{"formula": "M-phase (P21/c) HfO2 (-111) film with 6 layers of metal ions and vacuum on both sides", "case": "bare, doped with 1 Ce for Hf per 44 Å² cell, dopants in the second cation layer", "xc": "one-shot HSE06 on r²SCAN+rVV10 orbitals and geometries", "remark": "the same calculation in r2SCAN+rVV10 missed its lab check", "segregation energy from the film's middle (negative if favorable) [eV per Ce]": -0.043}